monoclinic N3NbTaTi (C2/m)
functional: DFT-LDA
computed band gap E_g: 0.00 eV